First-principles data

formula; system; theory; remark; result
(101)-oriented α-cristobalite SiO2 with a single-silanol surface concentration of 4.9 × 10¹⁴ cm⁻²; "Cl atom (in Cl2H2O2W; bonded to W) of the adsorbed product of the step O-WCl3(OH)* + H2O → O-WCl2(OH)2* + HCl (earlier: WCl5 binds at O-H and loses Cl as HCl, then H2O replaces the grafted group's Cl with OH, releasing HCl), adsorption density 0.61 nm⁻²"; HSE06 ΔSCF on r2SCAN+rVV10 geometries; "its lab check passed, but had no case like this; the product may have lower forms"; Cl 2p3/2 binding energy (referenced to the vacuum level of the adsorbate-free surface, calibrated to one measured line) 204.89 eV
uncovered (0001) face of ruthenium; band of the symmetric C-H stretch of CH2 bonded to C and Ru (one mode per cell) at the reacting site after the step Pt(MeCp)Me3 → C9H15Pt* + H* (Pt(MeCp)Me3 dissociates at a C-H bond of the ring's methyl), lateral cell size 1.0 nm²; rev-vdW-DF2; "not checked against measurements; the product may have lower forms"; absolute IR intensity A per cell (E-field perpendicular to the surface) 0.8 km/mol
H2O(a) → OH(a) + H(a) on the Rh(111) surface with a preadsorbed fluorine density of 11.9 atoms/nm²; simulation cell of 1.01 nm² in the surface plane; harmonic transition-state theory on RPBE//rev-vdW-DF2; -; "base-10 logarithm of the forward reaction rate constant in s⁻¹ at 200 °C -12.1; base-10 logarithm of the forward reaction rate constant in s⁻¹ at 300 °C -7.6; base-10 logarithm of the forward reaction rate constant in s⁻¹ at 400 °C -4.5; log10 of the site-normalized backward rate constant in s⁻¹ at unit coverages, 300 °C 10.1; log₁₀ of the reaction probability per gas-surface collision at 300 °C, without blocking by the layer -18.2"
reaction MoO2(acac)2* → MoO2(acac)* + acac* on Mo(321) precovered with 5.4 Al per nm²; 1.67 nm² cell, acac: acetylacetonate; r2SCAN+rVV10//rev-vdW-DF2; "the same calculation in rev-vdW-DF2 missed its lab check on clean surfaces' barriers; the barrier may be too high, as the path starts above the reactants' lowest state"; "Ea from the adsorbed reactant 1.31 eV; apparent activation energy relative to the gas-phase reactant -5.50 eV"